DFT results

DFT-PBEsol run on KIF6 (R-3) finished: bulk modulus B_0 = 12 GPa